{"formula": "NH3 adsorbed on Ru(0001) precovered with 0.6 cymene per nm²", "case": "1.59 nm² cell, cymene: p-cymene", "xc": "rev-vdW-DF2", "remark": "this method missed its lab check on clean surfaces; the clean surface's cell may differ in width", "E_ads − E_ads(clean surface), positive if weaker [eV]": 0.16}
{"formula": "COOH adsorbed on Mo(110) precovered with 1.7 PhEt per nm²", "case": "1.75 nm² cell, PhEt: ethylbenzene", "xc": "r2SCAN+rVV10//rev-vdW-DF2", "remark": "the same calculation in rev-vdW-DF2 missed its lab check on clean surfaces; the search may have missed a lower arrangement of the layer; the clean surface's cell may differ in width", "E_ads − E_ads(clean surface), positive if weaker [eV]": -0.09}
{"formula": "atomic O adsorbed on Rh(111) precovered with 1.3 acac per nm²", "case": "1.57 nm² cell, acac: acetylacetonate", "xc": "r2SCAN+rVV10//rev-vdW-DF2", "remark": "the same calculation in rev-vdW-DF2 missed its lab check on clean surfaces; the slab's lower magnetic state isn't used; the clean surface's cell may differ in width", "E_ads − E_ads(clean surface), positive if weaker [eV]": 0.01}